First-principles data

With revTPSS, we obtain for RuCu₂I₅ [Cm] an enthalpy of formation of 0.01 eV atom⁻¹.
With r2SCAN meta-GGA, we obtain for the (010) surface plane of GaBeSiN₃ [Cc] an E_surf of 2.10 J/m^2.